DFT results

compound  space group  case  functional  remark  formation energy [eV]
Fe2TiZr  P4/mmm, no. 123  neutral vacancy on the Zr sublattice, 32-site supercell, all Δμ = 0 relative to the elemental phases  r2SCAN+SOC  doubtful: it includes the strain energy of another functional's geometry  3.06
ZnCu3Mg2  P63/mmc, no. 194  neutral Mg on the Zn site, 36-site supercell, all Δμ = 0 relative to the elemental phases  SG4  doubtful: it includes the strain energy of another functional's geometry  0.59
BeCs4P2  R-3m, no. 166  neutral vacancy on the Cs sublattice (11-fold site), 28-site supercell, all Δμ = 0 relative to the elemental phases  WC  doubtful: it includes the strain energy of another functional's geometry  1.56
Ru2ZrSc  Fm-3m, no. 225  neutral Zr on the Ru site, 32-site supercell, all Δμ = 0 relative to the elemental phases  r2SCAN  -  2.62
SrLaPSe  R3m  neutral Sr interstitial, 28-atom cell, from the pure elements  vdW-DF-cx  doubtful: it includes the strain energy of another functional's geometry  2.85
Al2WNb3C2  P3m1, no. 156  neutral interstitial N, 32-site supercell, all Δμ = 0 relative to the elemental phases  MACE-MPA-0 (machine-learned potential)  -  -1.05
ZnLaSi  P63/mmc, no. 194  neutral interstitial Si, 36-site supercell, all Δμ = 0 relative to the elemental phases  HSE06  doubtful: it includes the strain energy of another functional's geometry  0.96
WNbS3Se  Pm, no. 6  neutral vacancy on the Nb sublattice, 36-site supercell, all Δμ = 0 relative to the elemental phases  PET-OMAD-S (machine-learned potential)  doubtful: it includes the strain energy of another functional's geometry  7.01
GaZnCuY3Mg3  P3, no. 143  neutral Ga on the Y site, 27-site supercell, all Δμ = 0 relative to the elemental phases  HSE06  doubtful: it includes the strain energy of another functional's geometry  1.60
SrAs  Immm, no. 71  neutral interstitial As, Sr-rich limit, 32-atom supercell  PBEsol  -  1.83
Al3Cu8Ru  P3m1, no. 156  neutral Al on the Cu site (site 2 of 8), 36-site supercell, all Δμ = 0 relative to the elemental phases  HSE06  doubtful: it includes the strain energy of another functional's geometry  -0.52
NiPdTaTe3  -  neutral vacancy on the Te sublattice (next to 3 Pd and 1 Ta) in a sheet, 36-site supercell, all Δμ = 0 relative to the elemental phases  AM05  doubtful: it includes the strain energy of another functional's geometry  1.93